Calculated properties

With rev-vdW-DF2, we obtain for the reaction cyclo[CH2CH2CH2CHCHCH]* → chd* + H* on Ru(0001) (chd: 1,3-cyclohexadiene) a C-H distance in the transition state (breaking bond) of 1.43 Å, a magnitude of the transition state's imaginary frequency (rigid slab) of 697 cm-1, a net Bader charge on the adsorbate in the transition state of -0.28 e and a zero-point correction to the forward barrier of -0.13 eV.

With rev-vdW-DF2, we obtain for the reaction CH3* + O* → CH2* + OH* on the Mo(110) surface a C-H distance in the transition state (breaking bond) of 1.57 Å, a H-O distance in the transition state (forming bond) of 1.21 Å, a magnitude of the transition state's imaginary frequency (rigid slab) of 1384 cm-1, a net Bader charge on the adsorbate in the transition state of -1.48 e and a zero-point correction to the forward barrier of -0.13 eV.